Computed values

Calculations on the reaction Mo(N(CH3)2)4* → Mo(N(CH3)2)3* + N(CH3)2* on Si-terminated tetragonal MoSi2(112) precovered with 4.8 CH3 per nm² (1.65 nm² surface supercell) with RPBE//rev-vdW-DF2 (remark: the surface itself rearranges; the layer rearranges into a higher form than its reference, and a lower one may exist; DFT didn't follow the whole path; the reactant is unbound in this method, so this means little) yield a transition-state energy relative to the adsorbed reactant of 5.14 eV.
Calculations on palladium at the titanium position in antiferrodistortive strontium titanium oxide (spin-polarized, total moment 1 μB at charge state -1 and 2 μB at charge state -2) with r2SCAN meta-GGA (remark: depends on the cell's size; may include a distortion of the host itself; such barriers missed their lab check, and real ones can be far lower) yield a classical barrier to electron trapping by the defect in charge state -1, from configuration-coordinate curves of 0.06 eV.